Simulation summary

Calculations on C2H3K2O5P (P21/c) with r2SCAN+rVV10 yield an average K Bader charge of 0.88 e, an average H Bader charge of 0.26 e, an average C Bader charge of 0.52 e, an average P Bader charge of 3.65 e and an average O Bader charge of -1.45 e. With DFT (r2SCAN), we obtain for Ba2AgIn3Ge4 (P-4m2) an average Ba Bader charge of 1.29 e, an average Ag Bader charge of -0.27 e, an average In Bader charge of 0.17 e and an average Ge Bader charge of -0.70 e. Calculations on Ti2Co3In (P-3m1) with DFT (r2SCAN) yield an average Ti Bader charge of 1.35 e, an average Co Bader charge of -0.91 e and an average In Bader charge of 0.02 e. With r2SCAN+rVV10, we obtain for CsRb2Ge2Br7 (C2/m) an average Cs Bader charge of 0.87 e, an average Rb Bader charge of 0.87 e, an average Ge Bader charge of 0.99 e and an average Br Bader charge of -0.65 e.